[HSE06 hybrid DFT] 4H-SiC, (N_{C} + F_{C}) complex, 4H polytype, charge -1, spin 1/2, on the hexagonal site of C and the quasi-cubic site of C, about C1 symmetry, nucleus: C with 4 Si at 1.85 to 1.92 Å, 3.68 Å from the atom with the most spin: A_iso(¹³C) = 19.7 MHz, ¹³C anisotropic hyperfine parameter b (A∥ = a + 2b) = 2.12 MHz, spin density integrated over the atom's Voronoi cell = 0.024 electrons, s-orbital spin population in the atom's PAW sphere = 0.003 electrons, site-projected net spin of p character (PAW sphere) = 0.010 electrons